DFT results

r²SCAN predicts that Cd3HgSe4 (No. 166) has a density of states within about 0.2 eV of the Fermi energy of 0.323 states/eV per atom. GGA-PBEsol gives Hg2GaAlO4 (No. 164) (remark: doubtful) a density of states within about 0.2 eV of the Fermi energy of 0.472 states/eV per atom. revTPSS predicts that WAg (No. 51) has a density of states within about 0.2 eV of the Fermi energy of 0.694 states/eV per atom and a Fermi velocity averaged over the Fermi surface of 4.434 10⁵ m/s. GGA-PBEsol gives Mg2HgZnS4 (P4mm) a density of states within about 0.2 eV of the Fermi energy of 0.085 states/eV per atom. DFT-LDA gives Ru2Nb3N5 (No. 166) (under an applied pressure of 3 GPa) a density of states within about 0.2 eV of the Fermi energy of 0.346 states/eV per atom. GGA-PBE predicts that Cu2NBr (No. 115) has a density of states within about 0.2 eV of the Fermi energy of 0.587 states/eV per atom and a Fermi velocity averaged over the Fermi surface of 4.367 10⁵ m/s. GGA-PBE predicts that Ni3Al2 (No. 123) has a density of states within about 0.2 eV of the Fermi energy of 0.643 states/eV per atom, a spin polarisation in the vicinity of the Fermi level of -11.03 % and a largest on-site spin moment of 0.210 μB. TPSS gives La2PbTiO6 (P4/mmm) (remark: doubtful) a density of states within about 0.2 eV of the Fermi energy of 0.454 states/eV per atom. DFT-LDA gives TiCuAl4 (No. 38) (biaxial ε_∥ = +0.5%, (001) plane) a density of states within about 0.2 eV of the Fermi energy of 0.337 states/eV per atom. GGA-PBE gives SnGe7 (No. 215) (remark: doubtful) a density of states within about 0.2 eV of the Fermi energy of 0.031 states/eV per atom. GGA-PBE predicts that a two-dimensional structure of Re2Se2STe has a density of states within about 0.2 eV of the Fermi energy of 0.254 states/eV per atom. PBE+D3(BJ) gives TaMoAs2Cl2 (No. 8) (-1.2% [001] uniaxial strain) a density of states within about 0.2 eV of the Fermi energy of 0.491 states/eV per atom, a ΔE vs. the undeformed cell of 1.637 meV per atom and a σ_uniaxial (tensile > 0) of -2.071 GPa.